Within GGA-PBEsol, Ru2FeAl (R-3m) is found to have a lattice constant a of 4.173 Å and a lattice constant c of 10.22 Å.
Within r²SCAN, the point defect As(Se) in rock-salt CdSe (1 in every 27 substituted) is found to have a lattice constant a of 5.685 Å, a mean distance from the doped site to its 6 nearest neighbours of 2.799 Å and a change in volume per atom of -0.057 %.
CaPd6In6 (C2/m) was studied in r²SCAN, where its lattice constant a equals 10.69 Å, its lattice constant b equals 9.742 Å and its lattice constant c equals 5.610 Å.
GeSiCSn (Pm) was studied in r²SCAN, where its lattice constant a equals 6.066 Å, its lattice constant b equals 3.652 Å and its lattice constant c equals 6.541 Å.